Simulation summary

Formula	Symmetry	Theory	Result
tetragonal KTa$_{3}$W$_{2}$Ru$_{4}$As$_{2}$	P4/mmm	r2SCAN+rVV10	rigidity modulus 69 GPa; Young's modulus E 179 GPa
CsRbSc4Hf6N12	Pmma	r²SCAN	ρ 8.65 g/cm^3; ΔE vs. competing phases 27 meV atom⁻¹; cohesive energy E$_{c}$ 6.54 eV/atom; density of states at the Fermi level 0.09 per eV per atom
Rb6Al3H4F11	P4/mmm	r²SCAN	rigidity modulus 17 GPa; Young's modulus E 42 GPa
tetragonal Ta$_{16}$Ni$_{3}$Si$_{4}$	P422	r²SCAN	V/N 16.2 Å³ per atom